DFT results

Compound & Space group & Method & Result \\
\hline
double perovskite CaMoO₆Sr₂ & - & r2SCAN & elastic constant (C11) 203 GPa; elastic constant (C12) 102 GPa; elastic constant (C13) 81.6 GPa; elastic constant (C22) 194 GPa; elastic constant (C23) 72.1 GPa; elastic constant (C33) 226 GPa \\
Ba3PtAl10O20 & C2/m & r2SCAN & elastic constant (C46) 2.0 GPa \\
CCl₁₈Rb₄Zr₆ & C2/m & r2SCAN+rVV10 & elastic constant (C11) 29.0 GPa; elastic constant (C12) 20.2 GPa; elastic constant (C13) 8.2 GPa; elastic constant (C22) 20.4 GPa; elastic constant (C23) 6.0 GPa; elastic constant (C33) 33.0 GPa \\
N₄Y₃Zr & Cmmm & r2SCAN & elastic constant (C44) 140 GPa; elastic constant (C55) 150 GPa; elastic constant (C66) 141 GPa \\
Ga₃Rh₂RuSc₃ & P-62m & r2SCAN & elastic constant (C11) 191 GPa; elastic constant (C12) 132 GPa; elastic constant (C13) 118 GPa; elastic constant (C33) 121 GPa; elastic constant (C44) 52.2 GPa \\
Ag3Mg4Mo6O24 & P-1 & r2SCAN & elastic constant (C11) 132 GPa; elastic constant (C12) 41.2 GPa; elastic constant (C13) 47.0 GPa; elastic constant (C22) 90.8 GPa; elastic constant (C23) 56.8 GPa; elastic constant (C33) 103 GPa \\
CrN₂Zn & Pna2₁ & r2SCAN & elastic constant (C11) 290 GPa; elastic constant (C12) 138 GPa; elastic constant (C13) 126 GPa; elastic constant (C22) 271 GPa; elastic constant (C23) 124 GPa; elastic constant (C33) 297 GPa \\
La2HfPt4Si3 & P-4m2 & r2SCAN & elastic constant (C11) 205 GPa; elastic constant (C12) 98.1 GPa; elastic constant (C13) 130 GPa; elastic constant (C33) 180 GPa; elastic constant (C44) 54.9 GPa; elastic constant (C66) 35.9 GPa \\
C₂Mo₂V & R-3m & r2SCAN & elastic constant (C11) 521 GPa; elastic constant (C12) 149 GPa; elastic constant (C13) 206 GPa; elastic constant (C33) 475 GPa; elastic constant (C44) 86.3 GPa; elastic constant (C14) -20.5 GPa \\
CS₃Ti₃ & P2₁/m & r2SCAN & elastic constant (C44) 72.4 GPa; elastic constant (C55) 59.0 GPa; elastic constant (C66) 73.3 GPa; elastic constant (C15) 0.1 GPa; elastic constant (C25) 0.5 GPa; elastic constant (C35) 1.7 GPa \\
Na17Al5O16 & Cm & r2SCAN & elastic constant (C46) -0.6 GPa \\
CrNO₉RbU & P2₁/c & r2SCAN & elastic constant (C46) 2.5 GPa \\
monoclinic praseodymium scandium borate & - & r2SCAN & elastic constant (C44) 32.6 GPa; elastic constant (C55) 64.6 GPa; elastic constant (C66) 93.0 GPa; elastic constant (C15) 9.0 GPa; elastic constant (C25) 21.7 GPa; elastic constant (C35) 35.0 GPa \\
Hf₂ScZr₇ & Immm & r2SCAN & elastic constant (C11) 153 GPa; elastic constant (C12) 45.6 GPa; elastic constant (C13) 74.3 GPa; elastic constant (C22) 192 GPa; elastic constant (C23) 40.7 GPa; elastic constant (C33) 161 GPa \\
Au₃SnY₄ & Pmm2 & r2SCAN & elastic constant (C11) 79.9 GPa; elastic constant (C12) 76.3 GPa; elastic constant (C13) 70.5 GPa; elastic constant (C22) 118 GPa; elastic constant (C23) 68.1 GPa; elastic constant (C33) 126 GPa \\
Br₄InNa & P2₁2₁2₁ & r2SCAN+rVV10 & elastic constant (C11) 28.1 GPa; elastic constant (C12) 10.5 GPa; elastic constant (C13) 9.5 GPa; elastic constant (C22) 22.8 GPa; elastic constant (C23) 9.5 GPa; elastic constant (C33) 19.4 GPa \\